CsLaSTe [R3m], (0001) plane strained biaxially by -3.6% | GGA-PBEsol | calculated smallest valence-to-conduction band gap at the same k-point 1.615 eV
FeBi2F8 [C2/m], +1% biaxial strain in the (001) plane | r²SCAN0 | calculated energy band gap 4.23 eV
SnCdSSe [P2/m] | r2SCAN meta-GGA | ρ 5.934 g/cm3 | nearest-neighbor distance averaged over all atoms 2.837 angstrom | lattice parameter along the a axis 7.009 angstrom | unit cell dimension b 4.094 angstrom | c 7.086 angstrom | conventional-cell β 109.7 deg
Nb4Mn4Ni4Al3Ga [P-43m] | GGA-PBEsol | volume 13.0 Å3/atom